Simulation summary

formula; symmetry; case; method; remark; result
wurtzite AlN; P63mc; As on Al's site, net spin 1 μB at charge +1 and 0 μB at charge 0; DD-r2SCAN; "one charge is never the lowest (negative U); one vibration describes it poorly; such values missed their lab check"; "Huang Rhys factor (charge +1, from the geometry of charge 0) 28; effective phonon energy (charge +1, along the +1/0 configuration coordinate) 49 meV; Huang Rhys factor (charge 0, from the geometry of charge +1) 28; effective phonon energy (charge 0, along the +1/0 configuration coordinate) 50 meV; emission width at 0 K (electron capture at charge +1) 0.38 eV; emission width at 0 K (hole capture at charge 0) 0.52 eV"
alpha-quartz SiO2; P3221, trigonal; Ge-C pair (Ge_Si–C_Si), total magnetic moment 1 μB for q = +1 and 0 μB for q = 0; HSE06 hybrid DFT; "one vibration describes it poorly; from an extrapolated curve; such values missed their lab check"; Huang Rhys factor (charge +1, from the geometry of charge 0) 67
4H-SiC; -; H-O pair (H_i–O_C), C k-site, spin moment 1 μB at q = 0, 0 μB at q = -1, not the ground-state structure at q = 0 but a metastable one; r2SCAN meta-GGA; "one vibration describes it poorly; one charge would lose its carrier to a band; such values missed their lab check"; "Huang Rhys factor (charge 0, from the geometry of charge -1) 29; effective phonon energy (charge 0, along the 0/-1 configuration coordinate) 48 meV; effective phonon energy (charge -1, along the 0/-1 configuration coordinate) 49 meV; emission width at 0 K (hole capture at charge -1) 0.42 eV"
sinoite (Si2N2O); -; F substituting for O, total magnetic moment 0 μB for q = +1 and 1 μB for q = 0; r2SCAN meta-GGA; "one charge is never the lowest (negative U); one vibration describes it poorly; from an extrapolated curve; such values missed their lab check"; Huang Rhys factor (charge 0, from the geometry of charge +1) 75
hexagonal La2O3; P-3m1; Co on La's site, net spin 3 μB at charge -1 and 2 μB at charge -2, in a metastable form at charge -2; r2SCAN meta-GGA; "it has rearranged away from the named sites; one vibration describes it poorly; from an extrapolated curve; such values missed their lab check"; Huang Rhys factor (charge -2, from the geometry of charge -1) 65
ZnO; -; P substituting for O, total magnetic moment 0 μB for q = +7 and 1 μB for q = +6; HSE06 hybrid DFT; "it has rearranged away from the named sites; the same atoms are lower as another defect; an unsure charge correction; one vibration describes it poorly; such values missed their lab check"; "Huang Rhys factor (charge +7, from the geometry of charge +6) 71; effective phonon energy (charge +7, along the +7/+6 configuration coordinate) 16 meV; effective phonon energy (charge +6, along the +7/+6 configuration coordinate) 22 meV"
ordered Hf0.5Zr0.5O2; Pc, monoclinic; N substituting for O, O site, CN = 1 Hf + 2 Zr, ⟨d⟩ = 2.11 Å, M = 0 μB (q = +3) and 1 μB (q = +2), metastable geometry for q = +2; HISS; "it has rearranged away from the named sites; a lower electronic state was found; one vibration describes it poorly; such values missed their lab check"; "Huang Rhys factor (charge +3, from the geometry of charge +2) 34; effective phonon energy (charge +3, along the +3/+2 configuration coordinate) 79 meV; Huang Rhys factor (charge +2, from the geometry of charge +3) 100; effective phonon energy (charge +2, along the +3/+2 configuration coordinate) 36 meV"
monoclinic Ga2O3; -; K substituting for Ga, on Ga bonded to 6 O at 2.00 Å on average, magnetization 0 μB per cell at charge 0 and 1 μB per cell at charge -1; DD-r2SCAN; "a lower electronic state was found; one charge is never the lowest (negative U); one vibration describes it poorly; such values missed their lab check"; "Huang Rhys factor (charge 0, from the geometry of charge -1) 38; effective phonon energy (charge 0, along the 0/-1 configuration coordinate) 79 meV; effective phonon energy (charge -1, along the 0/-1 configuration coordinate) 36 meV"